Calculated properties

A surface O atom (bonded to 3 Hf; 1.3 Å below the surface's top heavy atom; one of 3 alike) of hydroxylated m-HfO2(-111) with terminal and bridging OH coverages of 2.3 and 2.3 nm⁻² was studied in r²SCAN on r²SCAN+rVV10 geometries, where its Bader charge of O (ground state) equals -1.35 e and its Bader charge of O (with the core hole, counting its charge) equals -0.81 e.
The point defect C_{Al} in sapphire (Al2O3) (charge -1, atom: O with 1 C at 1.50 Å and 3 Al at 1.94 to 2.12 Å, 1.5 Å from the defect) was studied in DFT (r2SCAN), where its Bader charge of O (ground state) equals -1.40 e and its change in the Bader charge of O (from the perfect crystal) equals 0.27 e.
Within DFT (r2SCAN), the point defect Se_{O} in monoclinic O2Zr [P21/c, no. 14] (charge 0, on the O site with 3 Zr at 2.05 to 2.16 Å) is found to have a Bader charge of O (one atom 4.1 Å from the defect's centre) of -1.35 e and a Bader charge of O (one atom 4.4 Å from the defect's centre) of -1.34 e.
The Hf_{In}–O_{i} pair in monoclinic GaInO4Zn [P2/m, no. 10] (Ga and Zn ordered in rows, charge +1, on the In site with 6 O at 2.17 to 2.23 Å and the O site with 1 Ga at 1.94 Å and 3 In at 2.21 to 2.23 Å) was studied in DFT (r2SCAN), where its Bader charge of O (one atom 6.0 Å from the defect's centre) equals -1.30 e, its Bader charge of O (one atom 6.1 Å from the defect's centre) equals -1.30 e and its Bader charge of Ga (one atom 6.3 Å from the defect's centre) equals 1.89 e.